First-principles data

The reaction O-Sn(OMe)3* + NH3 → O-Sn(NH2)(OMe)2* + MeOH (co-reactant's ligand exchange; following O-H* + Sn(OMe)4 → O-Sn(OMe)3* + MeOH; the grafted Sn is bonded to one O and one OH of the surface) on α-cristobalite SiO2(101) surface with 4.9 single silanol groups/nm² (simulation box cross-sectional area: 1.63 nm2) was studied in r²SCAN+rVV10, where its highest occupied level of the slab relative to the vacuum level before the reaction equals -6.70 eV, its E_LUMO of the slab vs. vacuum (before the step) equals -2.82 eV and its change in outward electric dipole moment per cell on forming the activated complex from the unreacted surface equals 0.39 e Å.
Within one-shot HSE06 on r²SCAN+rVV10 orbitals and geometries, a freestanding (110)-oriented rutile GeO2 (P42/mnm) film 6 cation layers thick (2x1 cell, bare film, Hf-doped at 1 Ge sites, cell area 36 Å², dopants in the 2nd cation layer) (remark: not checked against measurements; the k-mesh can miss a band edge) is found to have a depth of the valence band maximum below the vacuum level of the face near the dopants of 9.02 eV, an ionisation energy of the far face of 9.09 eV, a surface electron affinity on the side of the slab closer to the dopants of 5.66 eV, an electron affinity E_ea of the film face away from the dopants of 5.73 eV and a calculated E_g (counting any surface states) of 3.36 eV.
The band of the skeletal bend at CH bonded to two C and Hf (mixed with the skeletal bend at Hf bonded to five C, two N and Si; bend of CH bonded to two C and Hf; 2 modes per cell) at the reacting site after the step Si-H* + HfCp(NMe2)3 → Si-Hf(C5H5)(NMe2)2* + HNMe2 on H-passivated Si(100)-2×1 surface made up of H–Si–Si–H dimers (computational cell 1.2 nm² in area) was studied in r²SCAN+rVV10 (remark: not checked against measurements; the product may have lower forms), where its IR intensity per cell from the dynamic dipole normal to the surface equals 0.1 km/mol.
SiCl4/IrSi(011) (b < a < c setting, Si-terminated) with 10.2 P/nm² preadsorbed (slab area 1.57 × 10⁻¹⁴ cm² per cell) was studied in r²SCAN+rVV10//rev-vdW-DF2 (remark: the same calculation in rev-vdW-DF2 missed its lab check on clean surfaces), where its adsorption energy E_ads (negative = bound) equals -0.38 eV and its change in E_ads with respect to the pristine surface (positive = less strongly bound) equals 0.14 eV.
Within HSE06, V_Ga near the interface of HfO2 with the (110) face of GaAs (5.0 Å into the GaAs from interface 2, lower (110) GaAs surface against HfO2, 4 As nearest neighbours) (remark: one site in one model; the defect moves or rebonds away from this site; this method missed its lab check) is found to have a (+1/-2) charge transition level above the VBM of GaAs of 0.48 eV, an energy from the +1/-2 defect transition level up to the GaAs CBM of 0.77 eV, an ε(+1/-2) − E_VBM, a-HfO2 of 3.65 eV and an E_c − E(+1/-2), amorphous HfO2 of 1.91 eV.
Within HSE06, the (B_C–V_Si) defect complex in 4H-silicon carbide (hk pair with h on the Si sublattice and k on the C sublattice, net magnetic moment 2 μB when the charge is -1 and 1 μB when it is -2) (remark: the same atoms are lower as another defect) is found to have a (−/2−) level relative to the valence band maximum of 2.36 eV and a (−/2−) level's depth below the conduction band minimum of 0.78 eV.
Within r²SCAN with semicore states, an O atom (bonded to 2 In and 1 Zn at 1.94 to 2.10 Å) in In-Zn-O in the amorphous phase (In:Zn at. ratio 2:1) (defect-free, melt-quenched sample 3) (remark: such values missed their lab check; a learned potential made the glass) is found to have a C_Q(¹⁷O) of 5.09 MHz.
A Fe_Zr center in rhombohedral PZT 50/50 (space group #160) (chemical potentials referenced to the elemental phases) was studied in rev-vdW-DF2 with HSE06 band edges (remark: not checked against measurements), where its formation energy (E_F = E_g/2) equals 6.37 eV and its thermodynamically stable charge state at E_F = E_VBM + E_g/2 equals -1 e.
Within r²SCAN+rVV10//rev-vdW-DF2, HCl adsorbed on Mo(321) precovered with 7.2 Cl per nm² (1.11 nm² cell) (remark: the same calculation in rev-vdW-DF2 missed its lab check on clean surfaces; an adsorbed state may be short-lived; it binds differently on the clean surface) is found to have a change in E_ads with respect to the pristine surface (positive = less strongly bound) of 0.26 eV.
Within PBEsol on HSE06 geometries, a Pd_Ga center in gallium arsenide (charge 0, spin 3/2, about Td symmetry, nucleus: As with 3 Ga at 2.45 Å and 1 Pd at 2.46 Å, 2.46 Å from the atom with the most spin, mean of 4 alike) (remark: the ground state is unsure) is found to have a quadrupole coupling constant e²qQ/h of ⁷⁵As of 2.04 MHz and a spin density integrated over the atom's Voronoi cell of 0.240 electrons.
Within r²SCAN+rVV10, one CO2 molecule in amorphous TiSi2O6 (at one cell's bottleneck, in a ring of 3 Ti, 3 Si and 6 O atoms, centred 2.28 Å from the nearest atom of the undisturbed glass, closest contact O to O 2.58 Å, at the transition state) (remark: a learned potential made the glass; for the intact gas, which may also react with the glass) is found to have a net molecular charge (Bader) of -0.05 e, a length of the molecule's longest bond of 1.170 Å, a largest shift in position of a host atom of 0.47 Å and a ΔE_strain of the amorphous host of 0.44 eV.
K_i diffusion in c-boron nitride (path: the lowest for long-range travel, charge +1) was studied in GGA-PBEsol (remark: a rival form or path lies close; not checked against measurements), where its migration volume (positive if pressure raises the barrier) equals 2.1 Å³, its rate of change of the diffusion barrier with equibiaxial tensile strain in the (001) plane, lowest value over orientations equals -108 meV/%, its biaxial strain sensitivity of the activation energy for migration, (001) plane, tension positive, signed maximum over orientations equals -18 meV/%, its lower limit over orientations of the slope of hopping barrier versus tensile strain, uniaxial loading along [110] equals -254 meV/% and its largest (most positive) strain coefficient of the migration energy among orientations, under uniaxial tension along [110] equals 163 meV/%.
Within RPBE//rev-vdW-DF2, the decomposition of adsorbed WO2 to adsorbed WO and adsorbed O on silicon-terminated tetragonal WSi2(112) with 16.9 extra silicon atoms preadsorbed per square nanometer (slab area 1.24 × 10⁻¹⁴ cm² per cell) (remark: the surface itself rearranges; an adsorbed state may be short-lived; the layer has a lower arrangement that the search missed; the top lies below the separated reactants or products) is found to have a forward activation barrier from the adsorbed reactant of -0.01 eV.
Within rev-vdW-DF2, Ru(CO)4 adsorbed on Ru/Si-terminated CsCl-type RuSi(110) precovered with 4.1 I per nm² (0.97 nm² cell) is found to have a nearest-neighbour Ru_ads–Si_surf distance of 2.44 Å, a shortest Ru(adsorbate)–Ru(surface) bond length of 2.89 Å, a nearest-neighbour C_ads–Ru_surf distance of 2.10 Å, a longest Ru-C bond length in the adsorbate of 2.12 Å and a longest C-O bond length in the adsorbate of 1.17 Å.
Si2Cl6(ads) → SiCl2SiCl3(ads) + Cl(ads) on clean Si-terminated ZrSi2(021), axes c < a < b was studied in rev-vdW-DF2 (remark: this method missed its lab check; an adsorbed state has a lower form, perhaps behind a barrier; DFT didn't follow the whole path), where its forward activation barrier from the adsorbed reactant equals 0.19 eV.
Within DD-PBE0 on HSE06 geometries, a Ni_Zr center in monoclinic zirconia (space group #14) (charge +1, spin 1/2, about C1 symmetry, nucleus: Zr with 7 O at 2.03 to 2.47 Å, 2.47 Å from the atom with the most spin) (remark: hardly checked against measurements for such a metal; a lower, rearranged state exists; the isotropic part is numerically unsure by about 3 MHz; the isotropic part lacks core polarization) is found to have an isotropic ⁹¹Zr HFCC of 6.44 MHz.